formula, space group, case, observed, method, result
CrB-type CaSi, Cmcm, at 8 GPa, -, DFT (PBEsol), longest distance from Ca to its first shell of neighbours 3.746 Å; change in volume -10.61 %
L12 ScAl₃, -, -, "bulk modulus = 99 GPa (L1_2, 298 K)", DFT (r2SCAN), bulk modulus 94 GPa